Within r2SCAN+U and HSE06, strontium manganese oxide (Sr7Mn4O15) in P21/c is found to have a high-frequency dielectric constant of 4.40, an ionic dielectric constant ε_ion of 13.7, an index of refraction of 2.10, a birefringence of 0.140, a below-gap reflectance of 0.126 and an electronic dipole polarizability of 43.2 Å³ per formula unit.
Within r²SCAN, indium gallium fluoride (In5GaF8) in I-4 (remark: has imaginary modes) is found to have a high-frequency dielectric constant of 4.32, an index of refraction of 2.08, a birefringence of 0.010, a below-gap reflectance of 0.123, an electronic dipole polarizability of 35.0 Å³ per formula unit and an ω_LO,max of 623 1/cm.
pseudowollastonite-type SrGeO3 in C2/c was studied in r²SCAN, where its high-frequency dielectric constant equals 2.88, its ionic dielectric constant ε_ion equals 5.10, its index of refraction equals 1.70, its birefringence equals 0.071, its below-gap reflectance equals 0.067 and its electronic dipole polarizability equals 7.35 Å³ per formula unit.
Ba2LaCu5S6 in C2/m was studied in r²SCAN, where its high-frequency dielectric constant equals 7.19, its ionic dielectric constant ε_ion equals 7.80, its index of refraction equals 2.68, its birefringence equals 0.166, its below-gap reflectance equals 0.209 and its electronic dipole polarizability equals 47.0 Å³ per formula unit.
Li3VO4·6H2O in R3 was studied in HSE, where its high-frequency dielectric constant equals 2.39, its index of refraction equals 1.54, its birefringence equals 0.003, its below-gap reflectance equals 0.046 and its electronic dipole polarizability equals 17.3 Å³ per formula unit.
Within r²SCAN, AgBS2 in P21 is found to have a high-frequency dielectric constant of 6.06, an ionic dielectric constant ε_ion of 2.22, an index of refraction of 2.46, a birefringence of 0.385, a below-gap reflectance of 0.178 and an electronic dipole polarizability of 11.5 Å³ per formula unit.
Within HSE, CuCo2As2O8 in P-1 is found to have a high-frequency dielectric constant of 3.46, an index of refraction of 1.86, a birefringence of 0.115, a below-gap reflectance of 0.090 and an electronic dipole polarizability of 16.8 Å³ per formula unit.
Within r2SCAN+U and HSE06, strontium lead nickel oxide (Sr3PbNiO6) in R-3c is found to have a high-frequency dielectric constant of 4.22, an ionic dielectric constant ε_ion of 9.27, an index of refraction of 2.05, a birefringence of 0.201, a below-gap reflectance of 0.119 and an electronic dipole polarizability of 19.1 Å³ per formula unit.
Within r2SCAN+U and HSE06, GaMnCaSrO5 in C2 is found to have a high-frequency dielectric constant of 3.93, an ionic dielectric constant ε_ion of 9.66, an index of refraction of 1.98, a birefringence of 0.102, a below-gap reflectance of 0.109 and an electronic dipole polarizability of 13.6 Å³ per formula unit.
Within HSE, Sr2Al2O5 in Ima2 is found to have a high-frequency dielectric constant of 3.19, an index of refraction of 1.79, a birefringence of 0.017, a below-gap reflectance of 0.080 and an electronic dipole polarizability of 11.3 Å³ per formula unit.
Within r2SCAN+rVV10 and HSE06, MnC10O2N8H8 in P-1 is found to have a high-frequency dielectric constant of 3.01, an ionic dielectric constant ε_ion of 1.31, an index of refraction of 1.74, a birefringence of 0.548, a below-gap reflectance of 0.072 and an electronic dipole polarizability of 29.6 Å³ per formula unit.
Cu3O6As in Cmc21 was studied in r2SCAN and HSE06, where its high-frequency dielectric constant equals 4.35, its ionic dielectric constant ε_ion equals 5.86, its index of refraction equals 2.09, its birefringence equals 0.466, its below-gap reflectance equals 0.124 and its electronic dipole polarizability equals 15.3 Å³ per formula unit.
Within r²SCAN, Er2SiO4Se in Pbcm is found to have a high-frequency dielectric constant of 4.75, an ionic dielectric constant ε_ion of 13.9, an index of refraction of 2.18, a birefringence of 0.029, a below-gap reflectance of 0.138 and an electronic dipole polarizability of 14.5 Å³ per formula unit.
gallium aluminum oxide (Ga2Al4O9) in P-3c1 was studied in HSE, where its high-frequency dielectric constant equals 3.30, its index of refraction equals 1.82, its birefringence equals 0.014, its below-gap reflectance equals 0.084 and its electronic dipole polarizability equals 13.8 Å³ per formula unit.
Within r2SCAN and r2SCAN+rVV10, pyrite-type CdSe2 in Pa-3 is found to have a high-frequency dielectric constant of 8.88, an ionic dielectric constant ε_ion of 6.60, an index of refraction of 2.98, a birefringence of 0.000, a below-gap reflectance of 0.248 and an electronic dipole polarizability of 12.6 Å³ per formula unit.
potassium sodium selenide (KNaSe) in Pnma was studied in r2SCAN and r2SCAN+rVV10, where its high-frequency dielectric constant equals 3.63, its ionic dielectric constant ε_ion equals 3.92, its index of refraction equals 1.91, its birefringence equals 0.012, its below-gap reflectance equals 0.097 and its electronic dipole polarizability equals 9.16 Å³ per formula unit.